According to GGA-PBE, Bi substituting for Mo (site 4 of 4) in WMo7N8 in P-6m2 (4.76% Bi) has a ⟨dNN⟩ (dopant site, 6-fold coordination) of 2.880 angstrom and a relative variation of the volume per atom of 6.802 %.

According to GGA-PBEsol, Zn substituting for Li in Li2O in Fm-3m (1 in 16) has a cell parameter a of 4.691 angstrom, a ⟨dNN⟩ (dopant site, 4-fold coordination) of 2.127 angstrom and a relative variation of the volume per atom of 7.039 %.

At the SevenNet-0+D3(BJ) (machine-learned potential) level, rhombohedral ordered Sc0.2In0.4Al0.4N in R3m shows a C44 of 43.61 GPa and a Poisson's ratio (Voigt–Reuss–Hill average) of 0.336.

According to GGA-PBE, rhenium at the molybdenum position in a sheet of molybdenum disulphide (1 out of 12) has a WF of 4.23 eV.

According to r²SCAN, tantalum at the zirconium position in cubic cobalt hexafluorozirconate (1 out of 4) (remark: doubtful: the cells may be in different spin or electronic states, so their differences needn't come from the stated change) has a substitution energy E_sub of 1.77 eV.

According to WC, LiMg2Pt in Fm-3m has a density of states within about 0.2 eV of the Fermi energy of 0.366 states/eV per atom and an average Fermi velocity of 8.123 10⁵ m/s.

According to GGA-PBE, orthorhombic scandium(III) selenide(010) in Pnma (film 7.6 angstroms in thickness) has a conduction band minimum below the vacuum level of 4.60 eV.

According to GGA-PBE, rhombohedral GaInO3 in R32 has a cell parameter a of 5.345 angstrom, a cell parameter along the c axis of 14.12 angstrom, a mass per unit volume of 6.631 g/cm3, an average nearest-neighbour interatomic distance of 2.057 angstrom and an average nearest-neighbor distance around Ga (CN = 6) of 2.055 angstrom.

At the r²SCAN level, monoclinic CN3Nb2Ta2(010) in C2/m (film 7.5 angstroms in thickness) shows a density of states within about 0.2 eV of the Fermi energy of 0.552 states/eV per atom.

At the GGA-PBEsol level, triclinic ordered Sn0.25Si0.25Ge0.5O2 in P-1 shows an orientationally averaged effective hole mass (harmonic average) of 1.330 mₑ, a shear modulus (VRH average) of 131.2 GPa, a modulus of elasticity (Hill average) of 331.2 GPa, a frequency of the highest optical mode at Γ in the computed cell of 818.7 1/cm, a mixing enthalpy with respect to C2/m SnSi3O8 and C2/m SnGe3O8 of 9.754 meV per atom and a Poisson's ratio (Voigt–Reuss–Hill average) of 0.263.

At the HSE level, trigonal BrC2Y3(11-20) in P-3m1 (film 7.2 angstroms in thickness) shows a theoretical VBM–CBM gap of 1.00 eV.

According to GGA-PBEsol, rhombohedral CdPbSSe in R3m has a conduction-band effective mass of 0.27 mₑ.